K2AlF6 (P-3m1), (11-20) surface, 11.2 Å film by r2SCAN → mean nearest-neighbour (NN) spacing 1.993 Å, vertical distance between the film's topmost and bottommost nuclei 10.72 Å, minimum interatomic distance 1.786 Å
Cs8AgAu3Bi4 (C2/m) by PET-OMAD-S (machine-learned potential) → V/N 41.8 Å³/atom
GdO2 (C2/m) by MS1 → largest local spin magnetic moment μ_spin 6.819 μ_B
Ba2MgAsSb, (100) slab, thickness: approx. 10 Å, indexing: ordered cell, substitution: Ca for outermost Ba by PBEsol → mean nearest-neighbour (NN) spacing 2.896 Å, out-of-plane distance between the outermost atoms 7.494 Å, minimum distance d_min from a substitution site to any atom in the rest of the slab 2.870 Å